When a fluorine interstitial in diamond (carbon) (1 × 10²⁰ cm⁻³ neutral defects, each with 1 unpaired spin) is calculated with HSE06 (partly with r²SCAN force constants) + T-matrix and Boltzmann transport (remark: the same calculation in r2SCAN missed its lab check; leaves out scattering by the defect's spin or reorientation; from a small supercell, whose images affect the defect strongly; rough, as an atom is too loosely held to be harmonic), the lattice thermal conductivity at 300 K with defect scattering from force-constant changes only (defect mass neglected) is 753 W/(m K).